Simulation summary

| Formula | Case | Theory | Remark | Back-bond strength as mean ICOHP before modification, Ga–As bonds that stay intact at surface Ga bonding to 1 added H [eV] | Final-state average ICOHP of the unbroken back bonds to As of surface Ga atoms having 1 added H neighbours [eV] |
|---|---|---|---|---|---|
| bare GaAs(110) following hydrogen adsorption, 5.9 × 10¹⁴ cm⁻² H added | A = 1.35 nm² per surface cell | r2SCAN+rVV10 | from a provisional projection | -5.45 | -4.79 |